Task: estimate the HSE06 on r²SCAN+rVV10 geometries result for wz-GaN with a cation-site In concentration of 33.3% ((0001) epitaxial film, biaxial strain of -2%, alloy modelled by one Ga₃₂In₁₆N₄₈ SQS, spatially uniform P reversal passing through hexagonal BN-like layers) (remark: not checked against measurements).
Answer: switching barrier 596.4 meV per formula unit

Task: estimate the r²SCAN result for Y,Ta-codoped polar orthorhombic ZrO₂ (Pca2₁) with 6.25% Y and 6.25% Ta on the cation sites (0% biaxially strained (001) film, disorder represented by a single Zr₂₈Y₂Ta₂O₆₄ SQS, concerted polarization flip via Pbcm as the oxygens pass between cations from one side of their plane to the other) (remark: not checked against measurements).
Answer: switching barrier 142.3 meV per formula unit, energy of the reversed state relative to the start, with the dopants left in place -0.3 meV per formula unit and spontaneous polarization (half the charge switched along c) 68.4 μC/cm²

Task: estimate the r²SCAN result for polar orthorhombic (Pca21) ZrO2 with Al on 6.25% of the cation sites and compensating vacancies on 1.56% of the O sites ((001) film at -2% biaxial strain, one quasi-random Zr30Al2O63 cell, uniform polarization reversal with oxygen crossing the cation planes, through Pbcm) (remark: not checked against measurements).
Answer: switching barrier 126.1 meV per formula unit, energy of the reversed state relative to the start, with the dopants left in place 20.0 meV per formula unit and spontaneous polarization (half the charge switched along c) 67.4 μC/cm²

Q: What does r²SCAN give for the polar Pca2₁ phase of ZrO₂ with 3.12 cat.% Ba and compensating vacancies on 1.56% of O sites (+1% biaxially strained (111) film, disorder represented by a single Zr₃₁BaO₆₃ SQS, concerted polarization flip via Pbcm as the oxygens pass between cations from one side of their plane to the other) (remark: not checked against measurements)?
A: The switching barrier is 142.9 meV per formula unit, the energy of the reversed state relative to the start, with the dopants left in place is 1.2 meV per formula unit and the spontaneous polarization (half the charge switched along c) is 66.8 μC/cm².

Q: What does HSE06 on r²SCAN+rVV10 geometries give for lanthanum- and scandium-doped Pca2_1 Hf₀.₅Zr₀.₅O₂ with the two dopants on 3.12% and 3.12% of the cation sites respectively and 1.56% of the O sites vacant for charge compensation (zero stress, one Hf₁₅Zr₁₅LaScO₆₃ SQS supercell, coherent switching, oxygen moving across the cation planes, Pbcm pathway) (remark: not checked against measurements)?
A: The switching barrier is 170.6 meV per formula unit.

Q: What does r²SCAN+rVV10 give for lanthanum- and yttrium-doped Pca2_1 HfO₂ with the two dopants on 6.25% and 6.25% of the cation sites respectively and 3.12% of the O sites vacant for charge compensation (zero stress, single Hf₂₈La₂Y₂O₆₂ SQS, homogeneous polarization switching via the tetragonal phase) (remark: not checked against measurements; includes an atom's hop to another site; the tetragonal structure is distorted)?
A: The switching barrier is 25.9 meV per formula unit, the energy of the reversed state relative to the start, with the dopants left in place is 2.2 meV per formula unit and the spontaneous polarization (half the charge switched along c) is 37.5 μC/cm².

Task: estimate the r²SCAN result for Pca2₁ HfO₂ with 6.25% Ti on the cation sites (-1% biaxially strained (111) film, disorder represented by a single Hf₃₀Ti₂O₆₄ SQS, concerted polarization flip via Pbcm as the oxygens pass between cations from one side of their plane to the other) (remark: not checked against measurements).
Answer: switching barrier 158.6 meV per formula unit, energy of the reversed state relative to the start, with the dopants left in place -1.8 meV per formula unit and spontaneous polarization (half the charge switched along c) 69.1 μC/cm²

Q: What does r²SCAN give for polar orthorhombic (Pca21) Hf0.5Zr0.5O2 with Y on 6.25% of the cation sites, Gd on 6.25% of the cation sites and compensating vacancies on 3.12% of the O sites (stress-free, one quasi-random Hf14Zr14Y2Gd2O62 cell, uniform polarization reversal with oxygen crossing the cation planes, through Pbcm) (remark: not checked against measurements)?
A: The switching barrier is 175.0 meV per formula unit, the energy of the reversed state relative to the start, with the dopants left in place is 23.4 meV per formula unit and the spontaneous polarization (half the charge switched along c) is 70.4 μC/cm².

Q: What does GGA-PBEsol give for wz-GaN with Ge and compensating vacancies on 6.25% and 2.08% of the cation lattice sites, respectively (fully relaxed, one Ga₄₄Ge₃N₄₈ SQS, lowest unconstrained polarization switching pathway found for 48 f.u.) (remark: not checked against measurements)?
A: The switching barrier is 95.2 meV per formula unit.

Q: What does LDA give for the polar Pca2₁ phase of ZrO₂ with 6.25 cat.% Cr and compensating vacancies on 1.56% of O sites (mechanically free, single SQS configuration Zr₃₀Cr₂O₆₃, uniform polarization flip, spacer layers turn polar and polar layers turn into spacers) (remark: not checked against measurements)?
A: The switching barrier is 32.4 meV per formula unit, the energy of the reversed state relative to the start, with the dopants left in place is 16.8 meV per formula unit and the spontaneous polarization (half the charge switched along c) is 48.8 μC/cm².

Task: estimate the LDA result for wurtzite GaN with La on 8.33% of the cation sites ((0001) film at -2% biaxial strain, one quasi-random Ga44La4N48 cell, uniform polarization reversal through the layered hexagonal structure) (remark: not checked against measurements).
Answer: switching barrier 553.0 meV per formula unit, energy of the reversed state relative to the start, with the dopants left in place 0.9 meV per formula unit and spontaneous polarization (half the charge switched along c) 137.6 μC/cm²

Task: estimate the GGA-PBEsol result for Pca2₁ ZrO₂ with 6.25% Ce on the cation sites ((001)-oriented film at -3% epitaxial strain, biaxial, one Zr₃₀Ce₂O₆₄ special quasirandom structure, uniform switching through the t-phase) (remark: not checked against measurements).
Answer: switching barrier 31.0 meV per formula unit, energy of the reversed state relative to the start, with the dopants left in place 2.7 meV per formula unit and spontaneous polarization (half the charge switched along c) 60.5 μC/cm²